Calculated properties

When orthorhombic Ca₂LaCu₂GaO₇ in Ima2 is calculated with r²SCAN+U, the calculated electronic band gap is 1.19 eV.
We ran r2SCAN on orthorhombic Co₅Ir₃ in Cmmm and found that its calculated electronic band gap is 0.00 eV.
When C14H8Br2 in C2/c is calculated with r²SCAN+rVV10, the calculated electronic band gap is 2.94 eV.
We ran r²SCAN+U on monoclinic Cs₂RbPuCl₆ in P2₁/c and found that its calculated electronic band gap is 2.07 eV.